formula	case	theory	remark	log10 of the equilibrium fractional coverage by the intact molecule, ignoring reactions (250 °C)
methylated amorphous SiO2 with 2.8 × 10¹⁴ Si-CH3/cm² and 1.4 × 10¹⁴ OH/cm² (SiOCH model)	CF3COOH adsorbed, at a gas pressure of 10 Pa, in a 1.45 nm² simulation cell	transition-state theory on optB88-vdW//r2SCAN+rVV10	not checked against measurements; one patch of a glass that a learned potential made; the slab may have a lower form	-5.6